Calculated properties

Mg$_{15}$AlTe$_{8}$Se$_{8}$ [Cm], (010) surface by r2SCAN meta-GGA → surface energy per unit area 0.39 J/m2